Calculated properties

hydrolysis of the Si–O bond of Si(OH)2–O in the cyclic cluster Si(OH)2O(SiH2O) modelling strained SiO2, in aqueous solution, 3 additional explicit water molecules, pure water, associative mechanism by r2SCAN-D4/SMD//B3LYP-D4 (remark: this method missed its lab check; no saddle was found, so a constrained structure stands in for it) => ΔG(TS3, Si–O cleavage) vs. separated reactants at 25 °C 18.2 kJ/mol
Ta4N3 (space group I4/mmm), W_{i} center, vacancy-ordered B1 superstructure by r2SCAN meta-GGA (remark: not checked against measurements; the ideal crystal is unstable in this method) => heat of solution of W from bulk tungsten 9.23 eV
amorphous Ga-Zn oxide (Ga:Zn = 1:5), O atom (of a hydroxyl; neighbours Zn at 2.04 Å (which has 4 O), Zn at 2.12 Å (5 O), Zn at 2.34 Å (4 O); H at 0.995 Å; 1.0 Å from the defect) at interstitial H (charge -1; as a hydroxyl; nearest metals Zn at 2.3 Å, Zn at 2.4 Å, Zn at 2.5 Å, Ga at 2.5 Å and Zn at 2.7 Å) by HSE06 on r2SCAN geometries (remark: such values missed their lab check; a learned potential made the glass; metals trap two of the electrons, and in HSE06 such forms are almost never as stable as charge +1; includes a lasting rearrangement of the glass; the sign means little, as η is near 1) => electric quadrupole coupling constant C_Q of the O-17 nucleus -3.54 MHz, η (EFG) 0.90
amorphous 3:2:1 indium-gallium-zinc oxide, In atom (bonded to 6 O; 3.94 Å from the defect) at interstitial H (charge +1; as a hydroxyl; nearest metals Ga at 2.4 Å, In at 2.6 Å, Ga at 2.7 Å, Ga at 3.1 Å and Ga at 3.2 Å) by HSE06 on r2SCAN geometries (remark: such values missed their lab check, which had only other elements; a learned potential made the glass; includes a lasting rearrangement of the glass) => C_Q(¹¹⁵In) -152 MHz
amorphous In-Ga-Zn oxide (In:Ga:Zn = 2:3:1), Ga atom (bonded to 4 O; 3.45 Å from the defect) at interstitial H (charge -1; as a hydroxyl; nearest metals Ga at 2.4 Å, Ga at 2.5 Å, In at 2.6 Å, Ga at 2.7 Å and In at 2.9 Å) by LAK on r2SCAN geometries (remark: such values missed their lab check; a learned potential made the glass; it may ionize in a larger cell; metals trap two of the electrons, and in HSE06 such forms are almost never as stable as charge +1) => ⁷¹Ga C_Q -10.3 MHz
clean (110) facet of GaSb, etch step *GaBr + HBr(g) → *GaBr-Br + H (on 1 Sb), where Br is shared with Ga (HBr splitting its H-Br bond; once the site has reacted with 1 HBr), 1.58 nm² surface cell by rev-vdW-DF2//r2SCAN+rVV10 (remark: not checked against measurements; a barrierless path may exist; a higher saddle may lie on the way; the molecule first splits at other atoms; the saddle covers only a later part of the step) => reaction barrier relative to the initial structure of the pathway 0.75 eV, E_TS (relative to separated reactants) -0.26 eV
alpha-quartz SiO2 (space group P3221), (Hf_{Si} + Cu_{i}) complex, charge 0, spin 1/2, about C1 symmetry, nucleus: O with 1 Si at 1.59 Å and 1 Hf at 1.93 Å, 4.04 Å from the atom with the most spin by DD-PBE0 on HSE06 geometries (remark: this charge is never the stable one) => a_iso(¹⁷O) -16.8 MHz, ¹⁷O dipolar hyperfine coupling T (A∥ = a_iso + 2T) -0.93 MHz, ¹⁷O quadrupole coupling constant -2.89 MHz, Voronoi spin population of the atom 0.008 electrons
Re (space group P63/mmc), free-standing 0.42 nm thick (10-11) film, 4 atomic layers, both faces Re-terminated and cut 0.35 Å above the next layer, 300 K, current along [11-2-3] by PBEsol on rescaled r2SCAN geometries (remark: not checked against measurements) => ballistic conductance per unit width G/W 5.29 G₀/nm, Sharvin conductance per unit area 0.976 ×10¹⁵ S/m², ballistic G/A as a fraction of the bulk value 0.685, (σ/τ)/(σ/τ)_bulk at equal constant τ 0.293